First-principles data

Q: What does r2SCAN meta-GGA give for the neutral point defect Au_S in RbAuZnS₂ (Cmme) (30 atoms per supercell)?
A: The calculated max. energy gap near EF is 1.005 eV and the calculated gap between the highest occupied and lowest unoccupied levels is 0.000 eV.

Task: estimate the WC result for the neutral point defect V_Rh in Ti2Ni-type Hf₂Rh (supercell size: 24 atoms, chemical potential limit: Rh-rich) (remark: doubtful: it includes the strain energy of another functional's geometry).
Answer: defect formation enthalpy ΔHf 3.35 eV

Task: estimate the PET-MAD-S 1.6 (machine-learned potential) result for the point defect Ge_Sb in Ga₅As₃Sb₂ (Cm) (substituted fraction x = 1/6).
Answer: energy of substitution 0.48 eV

Task: estimate the r2SCAN+SOC result for TaGe₂ (tantalum digermanide) (P6₂22).
Answer: near-Fermi-level density of states (DOS, window half-width ≈ 0.4 eV) 0.298 states/eV per atom